First-principles data

a shorted capacitor of wurtzite Al0.67Sc0.33N (0001) between Rh(111) electrodes, 8 cation planes thick, ordered alloy with zigzag chains of the rarer cation, fcc Rh strained to fit the film, abrupt single-domain model, polarized from bottom to top, with one N moved from the film's outermost layer into the electrode at the bottom interface, one per 83 Å², neutral cell | RPBE on r2SCAN+rVV10 geometries (remark: not checked against measurements) | energy to move that N into the electrode 2.47 eV